First-principles data

Ca₂MgRh₃ (space group P6₃/mmc) by r2SCAN+rVV10 → average DOS within approximately ±0.4 eV of the Fermi level 0.779 states/eV per atom
1T-tantalum diselenide by HSE06+D3(BJ) → average DOS within approximately ±0.4 eV of the Fermi level 0.384 states/eV per atom
Fe₄CoPd₂Ni (space group P4/mmm), neutral Ni monovacancy, 32-atom cell by PBEsol → average DOS within approximately ±0.4 eV of the Fermi level 0.994 states/eV per atom, spin polarization near EF -45.45 %, net μ_spin per cell 54.35 Bohr magnetons, maximum spin magnetic moment on a single atom 2.809 Bohr magnetons
LaScRhSi2 (space group I-4m2), Sn substituting for Si, 1 in 10 by PBEsol → average DOS within approximately ±0.4 eV of the Fermi level 0.424 states/eV per atom
UFe₂B₆ (space group Immm) by LDA → average DOS within approximately ±0.4 eV of the Fermi level 0.805 states/eV per atom, spin polarization near EF 4.69 %, maximum spin magnetic moment on a single atom 0.250 Bohr magnetons
Ba₂Pd₆AuB (space group R3̄m) by r2SCAN+rVV10 → average DOS within approximately ±0.4 eV of the Fermi level 0.245 states/eV per atom
Hf₂TaS₅Te (space group P3m1), Se substitutional on S (site 4 of 5), 1 in 20 by rev-vdW-DF2 → average DOS within approximately ±0.4 eV of the Fermi level 0.333 states/eV per atom
Hf₄SbAs₂P (space group P6̄m2), Sn substitutional on Sb, 1 in 4 by OFR2 → average DOS within approximately ±0.4 eV of the Fermi level 0.324 states/eV per atom
orthorhombic perovskite CaVO₃, Na substitutional on Ca, 1 in 8 by PBEsol → average DOS within approximately ±0.4 eV of the Fermi level 0.345 states/eV per atom
Sc2MoCr (space group P4mm), neutral Cr vacancy, 32-atom cell by r2SCAN → average DOS within approximately ±0.4 eV of the Fermi level 0.980 states/eV per atom
CoSn₄ (space group I4₁/acd) by HSE12 → average DOS within approximately ±0.4 eV of the Fermi level 0.275 states/eV per atom
Ba₅V₅O₁₄ (space group P3̄m1), N substitutional on O (2-fold site), 1 in 14 by AM05+U → average DOS within approximately ±0.4 eV of the Fermi level 0.114 states/eV per atom, spin polarization near EF 99.23 %, net μ_spin per cell 6 Bohr magnetons, maximum spin magnetic moment on a single atom 2.326 Bohr magnetons
TiTaV2O6 (space group R3) by LDA → average DOS within approximately ±0.4 eV of the Fermi level 0.607 states/eV per atom, spin polarization near EF 29.95 %, maximum spin magnetic moment on a single atom 1.893 Bohr magnetons
copper aluminate spinel, Ag substitutional on Cu, 1 in 4 by HISS (remark: doubtful: this method may have relaxed the cell to another structure than the given one) → average DOS within approximately ±0.4 eV of the Fermi level 0.050 states/eV per atom, spin polarization near EF -100 %
MnHfAs2 (space group P-3m1), P substituting for As (next to 6 Hf), 25% P by LDA → average DOS within approximately ±0.4 eV of the Fermi level 0.543 states/eV per atom, spin polarization near EF -7.76 %, net μ_spin per cell 5.973 Bohr magnetons, maximum spin magnetic moment on a single atom 2.815 Bohr magnetons
Sc₄IrPt₂Zn (space group R3̄m), neutral Sc-on-Pt antisite defect, 32-atom cell by HSE06 → average DOS within approximately ±0.4 eV of the Fermi level 0.422 states/eV per atom
Pt₃NiSe₈ (space group R3̄m), Cl substitutional on Se (next to 3 Pt), 1 in 32 by HISS → average DOS within approximately ±0.4 eV of the Fermi level 0.166 states/eV per atom
Hf₃Si₂ (space group P4/mbm), In substitutional on Si, 1 in 12 by r2SCAN → average DOS within approximately ±0.4 eV of the Fermi level 0.622 states/eV per atom
MgZr5In6 (space group P-1), Hf substituting for Zr (next to 8 In, 1 Mg and 3 Zr), 1 in 10 by r2SCAN → average DOS within approximately ±0.4 eV of the Fermi level 0.542 states/eV per atom
Ti₂W₂C₃ (space group R3m), Hf substitutional on Ti (3-fold site), 1 in 8 by PBEsol → average DOS within approximately ±0.4 eV of the Fermi level 0.437 states/eV per atom
LaAu₃As₂ (space group P1̄), Zr substitutional on La, 1 in 4 by PBEsol → average DOS within approximately ±0.4 eV of the Fermi level 0.291 states/eV per atom
Mn5Si3-type Zr₅Si₃, Ru substitutional on Zr (8-fold site), 5% Ru by OFR2 → average DOS within approximately ±0.4 eV of the Fermi level 0.591 states/eV per atom
YCuC (space group P4₂/mmc) by PBEsol → average DOS within approximately ±0.4 eV of the Fermi level 0.381 states/eV per atom
paramontroseite vanadium dioxide, Si substitutional on vanadium, 1 in 8 by PBEsol → average DOS within approximately ±0.4 eV of the Fermi level 0.474 states/eV per atom, spin polarization near EF 80.85 %, net μ_spin per cell 7 Bohr magnetons, maximum spin magnetic moment on a single atom 0.898 Bohr magnetons
Sc₉NbGe₆ (space group P3̄1m), far pair by HSE12s (remark: doubtful: the average over energy may be far from the value at the Fermi level itself, and can even change the other way) → average DOS within approximately ±0.4 eV of the Fermi level 0.478 states/eV per atom
copper thiophosphate (space group P4̄3m), neutral P-on-Cu antisite defect, 32-atom cell by PBEsol → average DOS within approximately ±0.4 eV of the Fermi level 0.117 states/eV per atom
HfTi₄Se₈Te₂ (space group P3̄m1) by r2SCAN+D3(BJ) → average DOS within approximately ±0.4 eV of the Fermi level 0.364 states/eV per atom
Pd3AuP8 (space group R-3), neutral Au-on-Pd antisite, 24-atom cell by PBEsol → average DOS within approximately ±0.4 eV of the Fermi level 0.400 states/eV per atom
BaNbAs (space group P4/nmm) by PBEsol → average DOS within approximately ±0.4 eV of the Fermi level 0.493 states/eV per atom
Mg₂NiCu₃ (space group R3̄m), neutral Cu monovacancy, 24-atom cell by HSE06 → average DOS within approximately ±0.4 eV of the Fermi level 0.292 states/eV per atom
MgNi₂In (space group P4/mmm), neutral Mg-on-Ni antisite defect, 32-atom cell by r2SCAN-L → average DOS within approximately ±0.4 eV of the Fermi level 0.519 states/eV per atom
ZrTiN₂ (space group P4mm), C substitutional on N (site 1 of 8), 12.5% C by BLYP → average DOS within approximately ±0.4 eV of the Fermi level 0.415 states/eV per atom